First-principles data

crystal & case & method & remark & energy barrier for the domain wall to step through the defect in the easier direction [eV] & harder-direction activation barrier for a domain-wall step across the defect [eV] & largest overall uphill energy for the domain wall to get past the defect, easier of the two directions [eV] & overall activation energy for the domain wall to cross the defect, harder direction [eV] \\
\hline
Ti in place of Ga at the 180° domain wall on (21-30) in wurtzite GaN & an IDB* with a kink every 2½ cells, whose step moves those kinks, charge +1, one defect per 87 Å² of wall & r²SCAN+rVV10 & not checked against measurements; uncorrected for its images' field, which can attract the wall & 0.882 & 0.884 & 1.325 & 1.325 \\
Pb in place of Ba at the 180° domain wall on (100) in tetragonal BaTiO3 & with a and b clamped to SrTiO3, charge 0, defect at (0, 0, 0) of the non-polar parent's cell, one defect per 65 Å² of wall, wall moving held flat & r²SCAN+rVV10 & not checked against measurements; the defect partly reverses its neighbours & 0.268 & 0.386 & 0.386 & 0.386 \\
W on the Hf sublattice at the 180° domain boundary on (100) in polar orthorhombic HfO₂ (Pca2_1, No. 29) & tetragonal order reversed, polar layers in registry, q = +2 e, defect site (0, 0, 0) referred to the non-polar parent cell, 1 defect / 51 Å² of wall, O-through-cation-plane wall motion & LDA on r²SCAN+rVV10 geometries & not checked against measurements; uncorrected for its images' field, which can attract the wall & 0.160 & 0.292 & 0.289 & 0.292 \\